DFT results

## orthorhombic Bi1 Sb1 Sc8 Te6 (Immm)
GAM results
calculated band gap: 0.00 eV

## cubic cesium tetrahydridoborate (CsBH4) (F-43m), (001)-oriented surface, slab thickness = 7.2 Å
HSE06 results
calculated smallest direct gap: 6.612 eV

## orthorhombic N5 Ti1 V1 Zr3(010) slab (Imm2), slab thickness = 8.9 Å
r²SCAN results
remark: not the ground state
net magnetic moment: 0.25 μB/atom

## tetragonal La1 Ni1 Rh1 Si2 (P4/nmm)
vdW-DF-cx results
density of states within about 0.2 eV of the Fermi level: 0.412 states/eV per atom

## cubic Sn3 U1(111) slab (Pm-3m), slab thickness = 10.5 Å
HSE06 results
remark: not the ground state; doubtful
spin polarisation near the Fermi level: -7.29 %
largest spin moment on one atom: 2.495 μB

## BaCu2O4 (I41/a), neutral Ba vacancy, 28-atom cell
PBEsol+D3 results
net spin moment of the cell: 2 μB
largest spin moment on one atom: 0.172 μB

## CrRu5Al4 (P4/mmm)
GAM results
remark: doubtful: it includes the strain energy of another functional's geometry
formation energy: -0.53 eV/atom

## tetragonal barium molybdate(VI), substitutional Pb on the Mo site, 1/4 substitution
WC results
remark: doubtful: it includes the strain energy of another functional's geometry
substitution energy: 10.43 eV

## Mg3MoO6 (R3), Li substituting for Mg (site 1 of 3), 1 in 21
PBEsol results
net spin moment of the cell: 1 μB
largest spin moment on one atom: 0.155 μB

## monoclinic Hg1 Mg1 S2 Se2 Zn2 (Cm)
HSE06 results
mean distance from Se to its 4 nearest neighbours: 2.539 Å
mean distance from S to its 4 nearest neighbours: 2.445 Å

## Ru2Pt3 (R-3m)
v2-sregTM results
density of states within about 0.2 eV of the Fermi level: 1.051 states/eV per atom

## CsLi2BaBr5 (P4/mmm), Se substituting for Br (6-fold site), 1 in 20
r2SCAN+D4 results
calculated widest gap near the Fermi level: 3.571 eV
calculated gap between filled and empty levels: 0.000 eV

## tetragonal Ga1 Pd4 Y5(110) slab (P4/mmm), slab thickness = 7.4 Å
HSE06 results
density of states within about 0.2 eV of the Fermi level: 0.568 states/eV per atom

## scheelite-type neodymium orthoarsenate
r2SCAN+SOC results
net magnetic moment: 0.50 μB/atom

## HfWO4 (Cmmm), (100) surface, 6.8 Å film
r²SCAN results
calculated band gap: 0.00 eV

## tetragonal Cr5 V4 (I4/mmm)
PET-OMat-S (machine-learned potential) results
formation energy: -0.05 eV/atom

## monoclinic Al1 Co6 Fe4 Ga1 (C2/m)
r²SCAN results
net magnetic moment: 1.67 μB/atom

## monoclinic Hf1 S6 Sn1 V1 (Cm), atomically thin sheet, 1-layer
HSEsol results
largest spin moment on one atom: 1.095 μB

## orthorhombic Ni1 V1 Zr1 (Amm2), neutral Zr vacancy (next to 5 Ni, 7 V and 4 Zr), calculated in a cell of 36 atoms
HSE06 results
density of states within about 0.4 eV of the Fermi level: 0.798 states/eV per atom

## orthorhombic Ba1 Ga1 In2(010) slab (Amm2), slab thickness = 10.1 Å
HSE06 results
remark: doubtful
density of states within about 0.2 eV of the Fermi level: 0.358 states/eV per atom

## tetragonal Ni6 Se2 Sn1(100) slab (I4mm), slab thickness = 5.5 Å
HSE06 results
density of states within about 0.2 eV of the Fermi level: 0.365 states/eV per atom

## Ir1 Pt2, (10-10) thin film, approximately 12 Å thick, {211} in cubic notation, with nickel replacing the outermost platinum
HSE06 results
remark: doubtful
work function: 4.77 eV

## Ba2AgCu (R3m), (11-20) surface, 4.6 Å film
HSE06 results
remark: doubtful: it includes the strain energy of another functional's geometry
surface energy: 0.46 J/m2

## NaHgF3 (R3c)
LDA results
remark: doubtful
hole mass (harmonic mean over directions): 2.248 m_e

## trigonal C1 Hf2 N4(10-11) slab (P-3m1), slab thickness = 5.7 Å
r2SCAN+D3(BJ)-ATM results
surface energy: 1.09 J/m2

## tetragonal Ge1 La1 Pd2 Sb1(110) slab (P4/nmm), slab thickness = 6.7 Å
HSE12 results
work function: 4.10 eV

## orthorhombic Mo5 Ta2 Ti1 (Fmmm)
r2SCAN+D3(BJ)-ATM+SOC results
density of states within about 0.4 eV of the Fermi level: 0.753 states/eV per atom

## Mg3IrGa3Ge2 (P31m), Sn substituting for Ge, 1 in 6
PBEsol results
density of states within about 0.4 eV of the Fermi level: 0.301 states/eV per atom

## trigonal Al3 Pt2 Y1 (P-3m1)
r²SCAN results
lattice constant a: 5.374 Å
lattice constant c: 4.181 Å

## tetragonal Al1 Sc5 Zn4 (P4/mmm)
HSE06 results
density of states within about 0.2 eV of the Fermi level: 0.509 states/eV per atom

## SrPbTi2O6 (C2/m), neutral Ti-on-Sr antisite, 40-atom cell, from the pure elements
MACE-MPA-0+D3(BJ) (machine-learned potential) results
formation energy: 0.83 eV

## monoclinic Au2 Ba8 P1(001) slab (C2/m), slab thickness = 14.8 Å
r²SCAN results
calculated band gap: 0.00 eV